DFT results

Within HSE12s, niobium substituting for silicon in magnesium metasilicate ilmenite (sublattice concentration 1/8) is found to have a calculated largest energy gap near the Fermi level of 3.918 eV, a calculated E_gap (HOMO-LUMO) of 2.662 eV, a total magnetic moment per cell of 1 μB and a largest local magnetic moment (spin contribution) of 0.545 μB. Experiment gives undoped MgSiO3 (enstatite, Pbca) a band gap of 8.8 eV (300 K, normal-incidence specular reflectance).
Within DFT-LDA, ordered MoRh6Sn0.5Ge0.5 [I4/mmm] is found to have an electronic density of states near the Fermi level (within about 0.4 eV) of 0.742 states/eV per atom.
Within GGA-PBEsol, a neutral Fe-on-Cr antisite in CrFeNi6 [P4/mmm] (32-atom cell) is found to have an electronic density of states near the Fermi level (within about 0.4 eV) of 1.071 states/eV per atom, a spin polarization near EF of -6.25 %, a total magnetic moment per cell of 29.64 μB and a largest local magnetic moment (spin contribution) of 2.952 μB.
Within r²SCAN-L, the (100) surface of Ga5P2Sb3 [Imm2] (4.1 Å film) is found to have an electron affinity (EA) of 3.72 eV.